| Compound | Space group | Method | Remark | Formation enthalpy [eV atom⁻¹] | experiment |
|---|---|---|---|---|---|
| Cu₄Sn₂SeSTe₄ | #8 | MS-B86bl | doubtful: it includes the strain energy of another functional's geometry | -0.1 | - |
| TaMoO₅ | #129 | DFT-PBEsol | - | -2.4 | - |
| AgCuHgSiS₄ | #82 | PET-OMAD-S+D3(BJ) (machine-learned potential) | - | -0.4 | - |
| InAl₅As₃Bi₃ | #156 | DFT (r2SCAN) | - | -0.2 | - |
| La₂PdAgO₆ | #148 | DFT-PBEsol | - | -2.0 | - |
| ZrNi₇ | #187 | DFT-PBEsol | - | -0.2 | - |
| Sr₂RuPdZn | #44 | vdW-DF2 | doubtful: it includes the strain energy of another functional's geometry | -0.5 | - |
| La4Au3Zn | Pmm2 | DFT (r2SCAN) | - | -0.7 | - |
| MoNi2Ag | P4/mmm | rMS-RPBEl | doubtful: it includes the strain energy of another functional's geometry | 0.1 | - |
| chromium(II) sulfide | #194 | DFT-PBEsol | not the ground state | -0.5 | CrS (phase not stated): formation enthalpy = -155.7 kJ/mol (298 K) |
| Y₂Sc₃GaN₆ | #6 | WC | doubtful: it includes the strain energy of another functional's geometry | -1.6 | - |
| InSbF₆ | #12 | DFT-PBEsol | - | -2.4 | - |
| Fe₂TlS₂ | #139 | DFT (r2SCAN) | - | -0.3 | - |
| Ni2Mo2Si3Ge | P4mm | RPA@r²SCAN | - | -0.1 | - |
| NaLiRaSnS₄ | #82 | DFT (r2SCAN) | - | -1.4 | - |
| C₆H₆IN | #11 | DFT (LDA) | doubtful: it includes the strain energy of another functional's geometry | -0.1 | - |